First-principles data

Q: What does DFT (PBEsol) give for ordered Cd0.25Mg0.75S0.5Se0.5 (Cmm2, No. 35) (under biaxial strain of -0.75% in the (001) plane)?
A: The strain energy is 0.436 meV per atom and the mean biaxial stress (tension positive) is -0.344 GPa.

Q: What does rigid-ion Morse (force field) give for Co1 O1 (R3m, No. 160) (under biaxial strain of -2% in the (0001) plane) (remark: doubtful)?
A: The strain energy is 6.734 meV per atom and the mean biaxial stress (tension positive) is -4.593 GPa.

Q: What does DFT (r2SCAN) give for Al1 K1 O6 Ru2 (Imm2, No. 44) (under biaxial strain of +0.5% in the (001) plane)?
A: The strain energy is 0.409 meV per atom and the mean biaxial stress (tension positive) is 1.436 GPa.

Task: estimate the DFT (LDA) result for ScInAl2N4 (I-4) (+2% biaxial strain in the (001) plane, other dimensions held).
Answer: strain energy 11.33 meV per atom and mean biaxial stress (tension positive) 7.169 GPa

Q: What does rSCAN give for SnGeS3Se (P1) (+3% biaxial strain in the (001) plane)?
A: The strain energy is 1.657 meV per atom and the mean biaxial stress (tension positive) is 0.352 GPa.

Q: What does PET-MAD-S 1.6+D3(BJ) (machine-learned potential) give for Ag1 F4 Li1 (P21/c, No. 14) (+3% [100] uniaxial strain)?
A: The strain energy is 2.573 meV per atom and the uniaxial tensile stress (negative in compression) is 1.880 GPa.

Q: What does PET-OMat-S (machine-learned potential) give for Ge1 Pb5 Sn2 (P3m1, No. 156) (-1.5% [0001] uniaxial strain)?
A: The strain energy is 1.290 meV per atom and the uniaxial tensile stress (negative in compression) is -0.705 GPa.

Q: What does DFT (PBE) give for a two-dimensional crystal of Mo1 Se1 Te1 (uniaxially strained in-plane by +1.5%, normal to a shortest lattice vector, remaining dimensions unchanged)?
A: The strain energy is 2.065 meV per atom and the uniaxial stress as force per unit width (positive for tension) is 1.362 N/m.

Task: estimate the PET-OMat-S (machine-learned potential) result for ordered W0.5Mo0.5O3 (P4mm, No. 99) (under biaxial strain of -1.6% in the (001) plane).
Answer: strain energy 9.531 meV per atom and mean biaxial stress (tension positive) -6.592 GPa

Q: What does DFT (r2SCAN) give for ordered Y3Sc0.5In0.5N4 (C2/m, No. 12) (+2.4% [001] uniaxial strain)?
A: The strain energy is 6.742 meV per atom and the uniaxial tensile stress (negative in compression) is 6.434 GPa.

Q: What does MACE-MPA-0+D3(BJ) (machine-learned potential) give for Cu1 I1 (P3m1, No. 156) (under biaxial strain of -2% in the (0001) plane)?
A: The strain energy is 5.178 meV per atom and the mean biaxial stress (tension positive) is -1.728 GPa.

Q: What does GFN1-xTB (tight binding) give for ordered AlP0.75As0.25 (Amm2, No. 38) (under biaxial strain of -1.2% in the (001) plane)?
A: The strain energy is 1.937 meV per atom and the mean biaxial stress (tension positive) is -1.220 GPa.